First-principles data

Task: estimate the r2SCAN+rVV10 result for Bi5MnPr3 in P63/mcm.
Answer: plasma frequency 3.34 eV, rms Fermi velocity 5.85 ×10⁵ m/s, resistivity times mean free path 31.3 ×10⁻¹⁶ Ω m², lowest plasma frequency 2.21 eV, highest plasma frequency 4.88 eV and resistivity times mean free path along best axis 17.1 ×10⁻¹⁶ Ω m²

Q: What does r2SCAN shifted to the HSE06 gap give for melilite-type ZnSr2Ge2OS6?
A: The refractive index at long wavelengths is 2.13, the electronic permittivity is 4.52, the refractive index at 589 nm is 2.20, the birefringence at long wavelengths is 0.106, the birefringence at 589 nm is 0.119 and the Abbe number is 22.